Simulation summary

formula  system  method  remark  electronic energy of the product complex relative to the isolated reactants [kJ mol⁻¹]
the aqueous cleavage of the Si-Ge bond of Si(GeH3)(OH)2-GeH3 (a cluster model of SiGe) by HF2⁻  4 further explicit waters, etchant at 1 mol/L, associative path  ωB97M-V/SMD//B3LYP-D4  this method missed its lab check  -147.2
HF-mediated Si–O bond scission in the SiO2 model cluster Si(OH)F2-OSiH3 in water  explicit solvation by 2 further H2O, 1 mol dm⁻³ etchant, by an associative mechanism  ωB97M-V/SMD//B3LYP-D4  this method missed its lab check  -38.0
HO2⁻-driven aqueous oxidation of Si-H in the SiH2(NH2)-H model cluster of hydrogen-rich nitride or polysilazane  multistep oxidation in 1 M etchant with 3 extra explicit solvent waters  ωB97M-V/SMD//B3LYP-D4  this method missed its lab check  -497.3
H3PO4-mediated Ta–O bond scission in the Ta2O5 model cluster TaO(OH)2-OTaO(OH)2 in water  explicit solvation by 2 further H2O, 1 mol dm⁻³ etchant, mechanism in which the metal first coordinates the new ligand  ωB97M-V/SMD//B3LYP-D4  this method missed its lab check; includes the metal's uptake of water; the metal may hold too few waters; forms with a further bridge, which can be much lower, were left out  -130.6
oxidation of the Si-Si bond in the silicon cluster model Si(SiH3)3-SiH3 by aqueous H2O2/HF  multi-step oxidation pathway, 3 extra explicit waters, 1 mol L⁻¹ pre-associated etchant  ωB97M-V/SMD//B3LYP-D4  this method missed its lab check  -497.9
breaking of the Ga–N bond in the GaN model compound Ga(OH)2(H2O)-NHGa(OH)2(H2O) by ethanoic acid under aqueous conditions  explicit solvation by 3 further H2O, 1 mol dm⁻³ etchant, mechanism in which the metal first coordinates the new ligand  ωB97M-V/SMD//B3LYP-D4  this method missed its lab check; includes the metal's uptake of water; the metal may hold too few waters; forms with a further bridge, which can be much lower, were left out  -111.0
the aqueous cleavage of the Hf-O bond of Hf(OSiH3)2(OH)-OSiH3 (a cluster model of a silicate of Hf) by F⁻  3 further explicit waters, etchant at 1 mol/L, a path on which the metal first binds the new group  ωB97M-V/SMD//B3LYP-D4  this method missed its lab check; includes the metal's uptake of water; the metal may hold too few waters; forms with a further bridge, which can be much lower, were left out  -132.7
wet-etch step in which aqueous OH⁻ and N(CH3)4⁺ together break the Ge-Si bond of the SiGe model GeH2(OH)-SiH3  3 additional explicit water molecules, 1 M preassociated etchant, associative pathway  ωB97M-V/SMD//B3LYP-D4  this method missed its lab check  -65.6